AgPdO2 (P2/m) was studied in PBEsol+DMFT, where its calculated band gap equals 0.22 eV.

Within HISS, the (100) surface of Ba2MgS2I2 (I4/mmm) (9.9 Å film) is found to have a calculated band gap of 3.97 eV.